GaAl2P3 (space group P3m1) | DD-PBE0 | computed smallest direct gap: 2.820 eV